Calculated properties

[r2SCAN+rVV10] single platinum atom on free-standing graphene with a V6 hexavacancy (one ring) (remark: this method missed its lab check): E_bind at the most favourable binding site, free-atom reference, positive when bound = 8.36 eV, E_f at the lowest-energy site (μ_Pt = bulk Pt) = -2.25 eV, ΔE at the most stable site, relative to an adatom on the defect-free sheet = -6.61 eV
[PBEsol on rescaled r2SCAN geometries] Cu (Fm-3m), pair of substitutional Ag and Cl atoms on the Cu sublattice, supercell size: 108 sites (remark: the same calculation in r2SCAN missed its lab check on indium's pairs in Cu and Ag): binding energy of the lowest-energy configuration found (positive = attractive) = 0.082 eV
[HSE06+rVV10 on r2SCAN+rVV10 geometries] isolated Pt atom on a suspended pristine 1T-PtSe2 monolayer (remark: the same calculation in r2SCAN+rVV10 missed its lab check; a lower state that displaces an atom of the sheet isn't counted): E_bind at the most favourable binding site, free-atom reference, positive when bound = 3.18 eV
[r2SCAN+rVV10] single Ta atom on suspended 1H-MoS2 monolayer with a 21.8° 5-7 tilt grain boundary having S-S bonds (remark: this method missed its lab check): E_bind at the most favourable binding site, free-atom reference, positive when bound = 9.96 eV, E_f at the lowest-energy site (μ_Ta = bulk Ta) = -1.65 eV, ΔE at the most stable site, relative to an adatom on the defect-free sheet = -6.84 eV
[rev-vdW-DF2 on r2SCAN+rVV10 geometries] single Pt adatom on a free-standing pristine 1H-WSe2 monolayer (remark: the same calculation in r2SCAN+rVV10 missed its lab check): E_bind at the most favourable binding site, free-atom reference, positive when bound = 2.66 eV, transition-state energy relative to the isolated atom, for passage through the sheet = -0.08 eV
[r2SCAN+rVV10] single Ca atom on freestanding 1H-phase MoS2 monolayer with both S atoms removed from each of two neighbouring columns (remark: this method missed its lab check; a lower state that displaces an atom of the sheet isn't counted): E_bind at the most favourable binding site, free-atom reference, positive when bound = 4.52 eV, E_f at the lowest-energy site (μ_Ca = bulk Ca) = -2.28 eV, ΔE at the most stable site, relative to an adatom on the defect-free sheet = -2.75 eV
[rev-vdW-DF2 on r2SCAN+rVV10 geometries] one Mo atom on free-standing graphene with a single C vacancy (remark: the same calculation in r2SCAN+rVV10 missed its lab check): E_bind at the most favourable binding site, free-atom reference, positive when bound = 7.60 eV, transition-state energy relative to the isolated atom, for passage through the sheet = -3.37 eV, ΔE at the most stable site, relative to an adatom on the defect-free sheet = -7.25 eV, saddle-point energy for permeation through the sheet, relative to an adatom on the pristine sheet = -3.01 eV
[r2SCAN+rVV10] one Y atom on free-standing pristine monolayer 1T-TiS2 (remark: this method missed its lab check): E_bind at the most favourable binding site, free-atom reference, positive when bound = 6.55 eV, transition-state energy relative to the isolated atom, for passage through the sheet = -3.17 eV, E_f at the lowest-energy site (μ_Y = bulk Y) = -2.22 eV, energy relative to bulk Y at the transition state for passing through = 1.17 eV
[r2SCAN] Al (Fm-3m), O_i-S_Al defect pair (S off-center), 108-site cell, pair separation 4.99 Å, no common host neighbours, O with 4 and S with 5 Al neighbours (remark: not checked against measurements; may include binding to the vacancy beside S; may not be converged with the k-mesh): Eb (positive if bound) = 0.074 eV
[RPBE on r2SCAN+rVV10 geometries] isolated Ta atom on defective free-standing ML 1T-TiS2 (one V_S, upper S sublayer) (remark: the same calculation in r2SCAN+rVV10 missed its lab check; the atom pulls one of the sheet's from its place): E_bind at the most favourable binding site, free-atom reference, positive when bound = 6.35 eV, transition-state energy relative to the isolated atom, for passage through the sheet = -4.60 eV, ΔE at the most stable site, relative to an adatom on the defect-free sheet = -0.40 eV, saddle-point energy for permeation through the sheet, relative to an adatom on the pristine sheet = 1.34 eV
[HSE06+rVV10 on r2SCAN+rVV10 geometries] isolated Sb atom on a suspended pristine 1T-ZrS2 monolayer (remark: the same calculation in r2SCAN+rVV10 missed its lab check; may not be converged): E_bind at the most favourable binding site, free-atom reference, positive when bound = 0.39 eV, transition-state energy relative to the isolated atom, for passage through the sheet = 2.34 eV
[RPBE on r2SCAN+rVV10 geometries] Mo adatom on a free-standing 1H-WS2 monolayer with a V_S2 column vacancy (top and bottom S of the same column missing) (remark: the same calculation in r2SCAN+rVV10 missed its lab check): E_bind at the most favourable binding site, free-atom reference, positive when bound = 2.78 eV, transition-state energy relative to the isolated atom, for passage through the sheet = 0.78 eV, ΔE at the most stable site, relative to an adatom on the defect-free sheet = -2.47 eV, saddle-point energy for permeation through the sheet, relative to an adatom on the pristine sheet = 1.09 eV
[PBEsol on rescaled r2SCAN geometries] Mo (Im-3m), Al on one Mo site paired with F displaced from the center of a second, vacant Mo site, separated by 3.77 Å, their lattice sites by 4.46 Å, 2 host atoms adjacent to both, 5 Mo around F, 108-site supercell (remark: the same calculation in r2SCAN missed its lab check on indium's pairs in Cu and Ag; may include binding to the vacancy beside F; may not be converged with the k-mesh): Eb (positive if bound) = 0.014 eV
[rev-vdW-DF2 on r2SCAN+rVV10 geometries] individual Li atom on a free-standing 1H-MoTe2 monolayer in which O occupies one Te site of the upper Te plane (remark: the same calculation in r2SCAN+rVV10 missed its lab check): E_bind at the most favourable binding site, free-atom reference, positive when bound = 2.11 eV, transition-state energy relative to the isolated atom, for passage through the sheet = 0.70 eV, ΔE at the most stable site, relative to an adatom on the defect-free sheet = -0.79 eV, saddle-point energy for permeation through the sheet, relative to an adatom on the pristine sheet = 2.03 eV
[PBEsol on rescaled r2SCAN geometries] Ru (P63/mmc), Al–Al solute pair (both atoms on Ru lattice sites), 96-site supercell, pair separation 4.36 Å, lattice-site separation 4.27 Å, 3 common host neighbors (remark: the same calculation in r2SCAN missed its lab check on indium's pairs in Cu and Ag; the interaction reaches far, so further shells and periodic images may matter): Eb (positive if bound) = -0.357 eV
[rev-vdW-DF2 on r2SCAN+rVV10 geometries] isolated Pt atom on a suspended pristine 1T-ZrS2 monolayer (remark: the same calculation in r2SCAN+rVV10 missed its lab check): E_bind at the most favourable binding site, free-atom reference, positive when bound = 4.96 eV
[r2SCAN+rVV10] one Pb atom on free-standing pristine monolayer InSe (remark: this method missed its lab check): E_bind at the most favourable binding site, free-atom reference, positive when bound = 1.15 eV, transition-state energy relative to the isolated atom, for passage through the sheet = 0.53 eV, E_f at the lowest-energy site (μ_Pb = bulk Pb) = 1.95 eV, energy relative to bulk Pb at the transition state for passing through = 3.63 eV
[r2SCAN+rVV10] one Fe atom on free-standing monolayer 1H-WS2 with one W vacancy (remark: this method missed its lab check): E_bind at the most favourable binding site, free-atom reference, positive when bound = 8.41 eV, E_f at the lowest-energy site (μ_Fe = bulk Fe) = -3.53 eV, ΔE at the most stable site, relative to an adatom on the defect-free sheet = -6.76 eV
[r2SCAN+rVV10 on rev-vdW-DF2 geometries] individual V atom on a free-standing 1H-TaS2 membrane with a single-atom Ta vacancy (remark: this method missed its lab check; noisy, as this method makes the sheet falsely magnetic): E_bind at the most favourable binding site, free-atom reference, positive when bound = 10.46 eV, ΔE at the most stable site, relative to an adatom on the defect-free sheet = -5.92 eV
[r2SCAN+rVV10] single Pd atom on unsupported graphene with a six-carbon pore, one hexagon in size, whose 6 pore-edge atoms are substituted by O (remark: this method missed its lab check): E_bind at the most favourable binding site, free-atom reference, positive when bound = 1.71 eV, transition-state energy relative to the isolated atom, for passage through the sheet = -0.59 eV, E_f at the lowest-energy site (μ_Pd = bulk Pd) = 2.73 eV, energy relative to bulk Pd at the transition state for passing through = 3.85 eV, ΔE at the most stable site, relative to an adatom on the defect-free sheet = -0.19 eV, saddle-point energy for permeation through the sheet, relative to an adatom on the pristine sheet = 0.93 eV
[RPBE on r2SCAN+rVV10 geometries] isolated Sn atom on a suspended pristine 1T-SnS2 monolayer (remark: the same calculation in r2SCAN+rVV10 missed its lab check; may not be converged): E_bind at the most favourable binding site, free-atom reference, positive when bound = 1.94 eV
[rev-vdW-DF2 on r2SCAN+rVV10 geometries] single Co atom on freestanding monolayer 1H-WS2 with one W and three adjacent S atoms removed from the upper face (remark: the same calculation in r2SCAN+rVV10 missed its lab check): E_bind at the most favourable binding site, free-atom reference, positive when bound = 5.56 eV, transition-state energy relative to the isolated atom, for passage through the sheet = -5.58 eV, ΔE at the most stable site, relative to an adatom on the defect-free sheet = -3.05 eV, saddle-point energy for permeation through the sheet, relative to an adatom on the pristine sheet = -3.07 eV
[rev-vdW-DF2 on r2SCAN+rVV10 geometries] single K atom on freestanding 1H-phase MoS2 monolayer with both S atoms removed from each of two neighbouring columns (remark: the same calculation in r2SCAN+rVV10 missed its lab check): E_bind at the most favourable binding site, free-atom reference, positive when bound = 2.90 eV, transition-state energy relative to the isolated atom, for passage through the sheet = 2.34 eV, ΔE at the most stable site, relative to an adatom on the defect-free sheet = -1.29 eV, saddle-point energy for permeation through the sheet, relative to an adatom on the pristine sheet = 3.96 eV
[r2SCAN+rVV10] one Li atom on free-standing monolayer 1T-HfS2 with two S vacancies, one in each face and as close as they can be (remark: this method missed its lab check; a site away from the opening is lower): E_bind at the most favourable binding site, free-atom reference, positive when bound = 2.77 eV, E_f at the lowest-energy site (μ_Li = bulk Li) = -1.15 eV, ΔE at the most stable site, relative to an adatom on the defect-free sheet = 0.06 eV
[RPBE on r2SCAN+rVV10 geometries] one Pt atom on a free-standing trigonal-prismatic (1H) MoS2 monolayer missing two adjacent S atoms from its upper face (remark: the same calculation in r2SCAN+rVV10 missed its lab check): E_bind at the most favourable binding site, free-atom reference, positive when bound = 4.54 eV, transition-state energy relative to the isolated atom, for passage through the sheet = -0.06 eV, ΔE at the most stable site, relative to an adatom on the defect-free sheet = -2.40 eV, saddle-point energy for permeation through the sheet, relative to an adatom on the pristine sheet = 2.07 eV
[r2SCAN+rVV10] single Ca adatom on a free-standing pristine 1H-WS2 monolayer (remark: this method missed its lab check): E_bind at the most favourable binding site, free-atom reference, positive when bound = 1.22 eV, transition-state energy relative to the isolated atom, for passage through the sheet = 6.12 eV, E_f at the lowest-energy site (μ_Ca = bulk Ca) = 1.02 eV, energy relative to bulk Ca at the transition state for passing through = 8.36 eV
[HSE06+rVV10 on r2SCAN+rVV10 geometries] one Ti adatom on freestanding monolayer h-BN with a single V_B, in-plane lattice expanded by 2% biaxially (remark: the same calculation in r2SCAN+rVV10 missed its lab check): E_bind at the most favourable binding site, free-atom reference, positive when bound = 11.68 eV, transition-state energy relative to the isolated atom, for passage through the sheet = -10.72 eV, ΔE at the most stable site, relative to an adatom on the defect-free sheet = -10.89 eV, saddle-point energy for permeation through the sheet, relative to an adatom on the pristine sheet = -9.92 eV
[r2SCAN+rVV10] single Sn adatom on a free-standing pristine 1H-MoSe2 monolayer (remark: this method missed its lab check): E_bind at the most favourable binding site, free-atom reference, positive when bound = 1.12 eV, transition-state energy relative to the isolated atom, for passage through the sheet = 3.13 eV, E_f at the lowest-energy site (μ_Sn = bulk Sn) = 2.27 eV, energy relative to bulk Sn at the transition state for passing through = 6.52 eV
[r2SCAN] AlNi (Pm-3m), Ti–Ti solute pair (both atoms on Al lattice sites), CsCl type structure, 108-site supercell, 4.99 Å apart, on lattice sites 4.96 Å apart, sharing 1 host neighbour (remark: not checked against measurements): Eb (positive if bound) = -0.072 eV
[r2SCAN+rVV10] one Zn atom on free-standing pristine graphene (remark: this method missed its lab check): E_bind at the most favourable binding site, free-atom reference, positive when bound = 0.15 eV, transition-state energy relative to the isolated atom, for passage through the sheet = 10.27 eV, E_f at the lowest-energy site (μ_Zn = bulk Zn) = 1.54 eV, energy relative to bulk Zn at the transition state for passing through = 11.95 eV
[HSE06+rVV10 on r2SCAN+rVV10 geometries] one In atom on substrate-free monolayer 1H-MoTe2 with one vacant Mo site (remark: the same calculation in r2SCAN+rVV10 missed its lab check): E_bind at the most favourable binding site, free-atom reference, positive when bound = 4.03 eV, transition-state energy relative to the isolated atom, for passage through the sheet = -1.74 eV, ΔE at the most stable site, relative to an adatom on the defect-free sheet = -2.58 eV, saddle-point energy for permeation through the sheet, relative to an adatom on the pristine sheet = -0.29 eV
[HSE06+rVV10 on r2SCAN+rVV10 geometries] one Bi atom on a perfect InSe monolayer without a substrate (remark: the same calculation in r2SCAN+rVV10 missed its lab check): E_bind at the most favourable binding site, free-atom reference, positive when bound = 0.33 eV, transition-state energy relative to the isolated atom, for passage through the sheet = 1.10 eV